First-principles data

* aluminium nitride, vacancy–B complex (V(N)–B(Al)), charge state 0, Cs symmetry: r2SCAN mean distance from B to 3 N neighbours (for the defect's B) 1.628 Å, net spin moment 1 μB
* alpha-quartz silicon(IV) oxide [No. 154], S–Hf complex (S(O)–Hf(Si)), charge +1, spin 1/2, about C1 symmetry, nucleus: O with 1 Si at 1.61 Å and 1 Hf at 1.89 Å, 2.9 Å from the atom with the most spin: HSE06 isotropic ¹⁷O hyperfine coupling a -4.06 MHz, axial ¹⁷O hyperfine coupling b (A∥ = a + 2b) -2.92 MHz, quadrupole coupling eQVzz/h of ¹⁷O -2.91 MHz, field-gradient asymmetry η 0.20, net spin on the atom (in its Voronoi cell) 0.018 electrons, net s spin on the atom (in its PAW sphere) 0.001 electrons
* LaAlO3 (amorphous), reaction La-O + HCl → La-Cl + H-O of one molecule with one La-O bond, one representative 2.67 Å La–O bond, attacked La bonded to 7 O, leaving O bonded to 1 Al and 3 La at 100°, 102° and 103° to the bond, before the molecule arrives: r2SCAN+rVV10 (remark: a learned potential made the glass) Bader charge of the attacked La 2.15 e, Bader charge of the leaving O -1.54 e
* a-InGaZnO (In:Ga:Zn = 10:1:1), O atom (bonded to 5 In at 2.17 to 2.56 Å), melt-quench model no. 5, without defects: LAK on r2SCAN geometries (remark: such values missed their lab check; a learned potential made the glass) quadrupole coupling C_Q of ¹⁷O 2.49 MHz